Computed values

* the gas-phase reaction V(NEtMe)4 + H2O → V(NEtMe)3(OH) + HNEtMe: ωB97M-V//PBE0-D3(BJ) (remark: not checked against measurements; the barrier from the reactants' complex may be much higher) apparent enthalpy barrier of the single step at 298 K, relative to infinitely separated reactants 11.6 kJ mol⁻¹, single-step Gibbs energy of the transition state relative to separated reactants at 298 K and 1 bar 68 kJ mol⁻¹, single-step Gibbs energy of the transition state relative to separated reactants at 500 K and 1 bar 104 kJ mol⁻¹, single-step Gibbs energy of the transition state relative to separated reactants at 700 K and 1 bar 139 kJ mol⁻¹
* gas-phase reaction In(OEt)3 + NH3 → In(NH2)(OEt)2 + EtOH: r2SCAN-D4//PBE0-D3(BJ) (remark: not checked against measurements; the saddle lies below the separated products; the reactants first form a complex; the barrier from the reactants' complex may be much higher) apparent enthalpy barrier of the single step at 298 K, relative to infinitely separated reactants -48.1 kJ mol⁻¹
* gas-phase abstraction Co(tmeda)Cl2 + CH3 → Co(CH3N(CH3)CH2CHN(CH3)CH3)Cl2 + CH4, tmeda: tetramethylethylenediamine: PW6B95-D3(BJ)//ωB97X-D3(BJ) (remark: the same calculation in ωB97M-V missed its lab check on activation energies; spin-contaminated) activation enthalpy ΔH‡ at 298 K for the triplet pathway from isolated reactants 29.6 kJ mol⁻¹
* protolytic cleavage of a ligand from TiI4 by HN(CH3)2 yielding Ti(N(CH3)2)I3 and HI in the gas phase: PBE0-D3(BJ)//ωB97X-D3(BJ) (remark: the same calculation in ωB97M-V missed its lab check on activation energies; the saddle lies below the separated products) ΔH‡(298 K) relative to separated reactants on the singlet surface 17.1 kJ mol⁻¹
* the gas-phase reaction GaCl2(OiPr) → GaCl2(OH) + propene: ωB97M-V//PBE0-D3(BJ) (remark: not checked against measurements) ΔH^‡(298 K), single step 240.2 kJ mol⁻¹, one-step free-energy barrier, ΔG‡, at T = 298 K and p = 1 bar 238 kJ mol⁻¹, one-step free-energy barrier, ΔG‡, at T = 500 K and p = 1 bar 237 kJ mol⁻¹, one-step free-energy barrier, ΔG‡, at T = 700 K and p = 1 bar 235 kJ mol⁻¹
* gas-phase reaction Y(OiPr)3 + NH3 → Y(NH2)(OiPr)2 + iPrOH: ωB97M(2)//PBE0-D3(BJ) (remark: not checked against measurements; the saddle lies below the separated products; the reactants first form a complex; the barrier from the reactants' complex may be much higher) apparent enthalpy barrier of the single step at 298 K, relative to infinitely separated reactants -28.5 kJ mol⁻¹
* the gas-phase reaction Sn(NiPr2)4 → Sn(NHiPr)(NiPr2)3 + propene: ωB97M(2)//PBE0-D3(BJ) (remark: not checked against measurements) ΔH^‡(298 K), single step 260.6 kJ mol⁻¹
* gas-phase formation of BCl2NHN(CH3)2 and HCl from BCl3 and (CH3)2NNH2 by protonolysis: r2SCAN-D4//ωB97X-D3(BJ) (remark: the same calculation in ωB97M-V missed its lab check on activation energies) ΔH‡(298 K) relative to separated reactants on the singlet surface -2.5 kJ mol⁻¹
* gas-phase reaction Mg(NMe2)2 + NH3 → Mg(NH2)(NMe2) + HNMe2: CCSD(T)//PBE0-D3(BJ) (remark: not checked against measurements; the saddle lies below the separated products; the reactants first form a complex; the barrier from the reactants' complex may be much higher) apparent enthalpy barrier of the single step at 298 K, relative to infinitely separated reactants -58.9 kJ mol⁻¹
* gas-phase formation of SiH3Cl and HN(CH3)2 from SiH3N(CH3)2 and HCl by protonolysis: r2SCAN-D4//ωB97X-D3(BJ) (remark: the same calculation in ωB97M-V missed its lab check on activation energies) ΔH‡(298 K) relative to separated reactants on the singlet surface -33.9 kJ mol⁻¹
* the gas-phase reaction SiI3CH2CHCH2 → SiI2CHCHCH2 + HI: r2SCAN-D4//PBE0-D3(BJ) (remark: the same calculation in ωB97M-V missed its lab check on main-group barriers; the saddle lies below the separated products) ΔH‡_298 (single step) 257.4 kJ mol⁻¹
* gas-phase silylation reaction Al(CH3)2Cl + Si2H6 → Al(SiH3)(CH3)Cl + SiH3CH3: r2SCAN-D4//ωB97X-D3(BJ) (remark: not checked against measurements) ΔH‡(298 K) relative to separated reactants on the singlet surface 120.2 kJ mol⁻¹
* gas-phase reaction SbF3 + NH3 → SbF2(NH2) + HF: PBE0-D3(BJ) (remark: not checked against measurements; the saddle lies below the separated products; the barrier from the reactants' complex may be much higher) apparent enthalpy barrier of the single step at 298 K, relative to infinitely separated reactants 20.8 kJ mol⁻¹, Eyring activation entropy of one step at 298 K and 1 bar, with separated reactants as reference -141 J/(mol K)
* gas-phase reaction Pb(OiPr)4 → PbH(OiPr)3 + Me2CO: PBE0-D3(BJ) (remark: not checked against measurements) ΔH^‡(298 K), single step 168.7 kJ mol⁻¹, ΔS^‡ for one step at 298 K, 1 bar 21 J/(mol K)
* the gas-phase reaction SbBr3 + NH3 → SbBr2(NH2) + HBr: r2SCAN-D4//ωB97M-V (remark: not checked against measurements; the saddle lies below the separated products; the barrier from the reactants' complex may be much higher) apparent enthalpy barrier of the single step at 298 K, relative to infinitely separated reactants 45.1 kJ mol⁻¹
* gas-phase reaction HfCp2Cl2 + H2O → HfCp2Cl(OH) + HCl: r2SCAN-D4//PBE0-D3(BJ) (remark: not checked against measurements; the saddle lies below the separated products; the barrier from the reactants' complex may be much higher) apparent enthalpy barrier of the single step at 298 K, relative to infinitely separated reactants 19.4 kJ mol⁻¹